r2SCAN+D4 run on triclinic Ca10 N4 S1 Se3 [P1] finished: energy of mixing from Ca5N2Se2 and Ca5N2S2 in the C2/m structure = 1.247 meV/atom